Calculated properties

r2SCAN predicts that ordered In₀.₅Ga₀.₅Te (R3m, #160) has a shear modulus of elasticity of 11 GPa and a Young's modulus (Y) of 27 GPa.
r2SCAN predicts that SrGe2O5 (Pbam) has a shear modulus of elasticity of 82 GPa and a Young's modulus (Y) of 210 GPa.
r2SCAN gives Ba₆Gd₂Te₃O₁₈ (Immm, #71) a shear modulus of elasticity of 60 GPa and a Young's modulus (Y) of 154 GPa.
r2SCAN gives Ni₃Sb (Pm-3m, #221) a shear modulus of elasticity of 71.4 GPa and a Young's modulus (Y) of 190 GPa.
r2SCAN predicts that Ni2CrWO8 (Pmma) has a shear modulus of elasticity of 49 GPa and a Young's modulus (Y) of 123 GPa.
r2SCAN predicts that Li₄CuGa₂ (R-3m, #166) has a shear modulus of elasticity of 34 GPa and a Young's modulus (Y) of 82 GPa.
r2SCAN+rVV10 predicts that Zn₂AuInTe₄ (Pc, #7) has a shear modulus of elasticity of 20 GPa and a Young's modulus (Y) of 53 GPa.
LDA predicts that CdIn (R-3m, #166) has a shear modulus of elasticity of 16 GPa and a Young's modulus (Y) of 44 GPa.
r2SCAN predicts that Ni₃PtZn₄ (P4/mmm, #123) has a shear modulus of elasticity of 69 GPa and a Young's modulus (Y) of 184 GPa.
r2SCAN+rVV10 gives YTh₂As₂Se (Immm, #71) a shear modulus of elasticity of 47 GPa and a Young's modulus (Y) of 122 GPa.
r2SCAN predicts that BaS₈ (C2/c, #15) has a shear modulus of elasticity of 6 GPa and a Young's modulus (Y) of 15 GPa.
r2SCAN predicts that half-Heusler LiCaP (F-43m, #216) has a shear modulus of elasticity of 21 GPa and a Young's modulus (Y) of 54 GPa.
r2SCAN predicts that LiPd₂Cu₂ (R-3m, #166) has a shear modulus of elasticity of 38 GPa and a Young's modulus (Y) of 104 GPa.
r2SCAN predicts that Zr4S5 (C2/m) has a shear modulus of elasticity of 54 GPa and a Young's modulus (Y) of 135 GPa.
r2SCAN gives LaGd₄Y₃O₈Te₂F₄ (P4mm, #99) a shear modulus of elasticity of 48 GPa and a Young's modulus (Y) of 124 GPa.
r2SCAN predicts that Ta₅C₄ (I4/m, #87) has a shear modulus of elasticity of 183 GPa and a Young's modulus (Y) of 455 GPa.
r2SCAN+U predicts that SrYTi₂O₆ (Pc, #7) has a shear modulus of elasticity of 86 GPa and a Young's modulus (Y) of 222 GPa.
r2SCAN+U predicts that NaNi₃O₆ (C2/m, #12) has a shear modulus of elasticity of 44 GPa and a Young's modulus (Y) of 110 GPa.
r2SCAN predicts that In₂N (P-3m1, #164) has a shear modulus of elasticity of 30 GPa and a Young's modulus (Y) of 79 GPa.
r2SCAN predicts that CaHg2Sb2 (I41/amd) has a shear modulus of elasticity of 11 GPa and a Young's modulus (Y) of 30 GPa.
r2SCAN+rVV10 gives CdAs2 (Aea2) a shear modulus of elasticity of 22 GPa and a Young's modulus (Y) of 58 GPa.
r2SCAN+rVV10 predicts that K₃SrHf₂W₂O₁₂ (P-4m2, #115) has a shear modulus of elasticity of 118 GPa and a Young's modulus (Y) of 295 GPa.
r2SCAN predicts that CaSiTeO6 (P-6c2) has a shear modulus of elasticity of 62 GPa and a Young's modulus (Y) of 160 GPa.
r2SCAN predicts that Cu2WO4 (P-1) has a shear modulus of elasticity of 25 GPa and a Young's modulus (Y) of 66 GPa.